Computed values

## ceria (CeO2) in Fm-3m, at 2.5 GPa
r2SCAN results
remark: doubtful
mean electron mass: 3.35 electron masses

## NaNbS2 in P6_3/mmc, -1.5% strain along [0001], no Poisson relaxation
PBEsol results
mean electron mass: 0.55 electron masses

## TlYTe2 in R-3m
r2SCAN results
mean electron mass: 0.57 electron masses

## MgZn2O3 in I4/mmm, -2.25% uniaxial strain along [001], other dimensions held
PBEsol results
mean electron mass: 0.24 electron masses

## rock-salt CsF in Fm-3m, -1% biaxial strain in the (001) plane
PBEsol results
mean electron mass: 0.40 electron masses

## GaAl2Sb3 in I-4m2
PBEsol results
mean electron mass: 0.07 electron masses

## Na2Te in Fm-3m, -1.6% biaxial strain in the (001) plane
GLLB-SC results
mean electron mass: 0.27 electron masses

## rock-salt SrS in Fm-3m, +0.5% uniaxial strain along [001]
PW91 results
remark: doubtful
mean electron mass: 0.41 electron masses

## Pb2MgSe2Te in I4/mmm
SCAN results
mean electron mass: 0.19 electron masses

## rock-salt NaF in Fm-3m, -3% uniaxial strain along [110]
r2SCAN+D4 results
mean electron mass: 0.57 electron masses

## defect chalcopyrite mercury selenogallate
LDA results
mean electron mass: 0.10 electron masses

## InGaAlP3 in P3m1
LAK results
mean electron mass: 0.19 electron masses

## ordered Ga0.5Al0.5P in P-4m2, biaxial ε∥ = +2%, (001) plane
r2SCAN results
mean electron mass: 0.29 electron masses

## zinc blende ZnS, +3% biaxial (001) strain at constant perpendicular cell length
WC results
mean electron mass: 0.15 electron masses
measured: unstrained ZnS (cubic, F-43m): electron mass 0.34 m_e

## boron nitride in F-43m, under an applied pressure of 6 GPa
RPBE results
mean electron mass: 0.39 electron masses

## ZrSiC2 in P3m1, uniaxial strain ∥ [11-20]: -1.2%
PBEsol results
remark: doubtful
mean electron mass: 0.21 electron masses